formula	space group	system	method	formation energy [eV/atom]	experiment
MgF2	P-62m	-	DFT (r2SCAN)	-3.59	MgF2 (P42/mnm): formation enthalpy = -1123.4 kJ/mol (298 K)
Ba2GaSe3	P21	-	DFT (r2SCAN)	-1.81	-
Fe2O3·2H2O	C2	-	r2SCAN+U+rVV10	-1.25	-
trigonal GaSe₂Zn	P-3m1	-	r2SCAN+rVV10	-0.55	-
orthorhombic OSrTi	Ibam	-	DFT (r2SCAN)	-1.92	-
hexagonal MgMo₃N₆V	P6₃22	-	DFT (r2SCAN)	-0.87	-
orthorhombic Ge₅Pt₄	Cmc2₁	-	DFT (r2SCAN)	-0.37	-
rhombohedral Co₃Ni₅Sc₂	R-3m	-	DFT (r2SCAN)	-0.11	-
CuAuGeSe3	Cc	-	r2SCAN+rVV10	-0.20	-
monoclinic Mo₃O₈	P2/c	-	r2SCAN+U	-1.90	-
Mg2VO3	P-3m1	-	r2SCAN+U	-2.74	-
monoclinic SiTe₃	P2₁/c	-	r2SCAN+rVV10	0.00	-
rhombohedral Ba₆I₁₄Sr	R-3	-	DFT (r2SCAN)	-2.05	-
monoclinic As₄BaGe₂Rh₂	P2₁/c	NSP calculation	DFT (r2SCAN)	-0.51	-
trigonal AgCdITe	P3m1	-	r2SCAN+rVV10	-0.38	-
ZnGa2GeN4	Pmn21	-	DFT (r2SCAN)	-0.50	-
Cs2BaTiSe5	Pnma	-	rev-vdW-DF2	-1.27	-
monoclinic Co₂GeO₆Sr	C2/c	-	r2SCAN+U	-1.93	-
TlCuFe2Se2S2	P2	-	DFT (r2SCAN)	-0.48	-
tetragonal As₂MgSi₇	I-4m2	-	r2SCAN+rVV10	-0.12	-
CuCrTiO4	P4122	-	r2SCAN+U	-2.33	-
Hf6Ge	C2/m	-	DFT (r2SCAN)	-0.25	-
triclinic PSe₃Y	P-1	-	r2SCAN+rVV10	-1.05	-
triclinic AlCu₅O₃S	P-1	-	r2SCAN+rVV10	-1.09	-